Computed values

With HSE06, we obtain for Cl on O's site next to N on O's site in monoclinic ZrO2 in P21/c (charge -1, spin 1/2, on the O site with 4 Zr at a mean 2.21 Å and the O site with 3 Zr at a mean 2.09 Å, about C1 symmetry, nucleus: Cl with 3 Zr at 2.42 to 2.63 Å, 2 O at 2.63 to 2.69 Å and 1 N at 2.70 Å, part of the defect, 2.42 Å from the atom with the most spin) (remark: the isotropic part lacks core polarization; in a test radical the isotropic part was over 25% off the all-electron value) a principal ³⁵Cl hyperfine value (smallest in size) of -2.41 MHz, a principal ³⁵Cl hyperfine value (middle in size) of -3.04 MHz and a principal ³⁵Cl hyperfine value (largest in size) of -3.91 MHz.